Computed values

r²SCAN with hybrid band edges run on Tm2O3/Si heterojunction (remark: a learned potential made the glass; this method failed its lab check; 4f levels left out) finished: ΔEc (Tm2O3 minus Si) = 1.733 eV